Calculated properties

We ran r2SCAN on an O atom (bonded to 2 Ga and 1 Zn; 2.94 Å from the defect) at an O vacancy (charge 0; the missing O was bonded to 1 In, 1 Ga and 2 Zn; nearest metals In at 1.6 Å, Zn at 1.8 Å, Ga at 2.3 Å, Zn at 2.8 Å and Ga at 3.4 Å) in amorphous InGaZnO<sub>4</sub> quenched at 270 K/ps (remark: such values missed their lab check; a learned potential made the glass) and found that its quadrupole coupling C_Q of ¹⁷O is 5.49 MHz and its field-gradient asymmetry η is 0.78.